Calculated properties

Ba2Nb2Se2OF2 (I4/mmm) by GAM → formation energy -1.87 eV/atom
VPt2S3Se3 (P3m1) by optB88-vdW (remark: doubtful: it includes the strain energy of another functional's geometry) → formation energy -0.53 eV/atom
Mg6Ag2Pd (P-3m1) by r²SCAN → density of states within about 0.2 eV of the Fermi level 0.289 states/eV per atom
InGa3Bi4S4 (P1) by BEEF-vdW → volume 31.2 Å³/atom
rutile VO2 (P42/mnm) by r²SCAN → density of states within about 0.2 eV of the Fermi level 0.455 states/eV per atom, spin polarisation near the Fermi level 100 %, largest spin moment on one atom 0.960 μB
MnFe2Ni (R-3m) by HSE06 → formation energy 0.08 eV/atom
AlAsGeSe (P3m1) by optB88-vdW (remark: without LO-TO splitting) → highest zone-center phonon frequency 398 cm-1
Cs2ThBr5I (I4mm) by HSE06 → volume 44.0 Å³/atom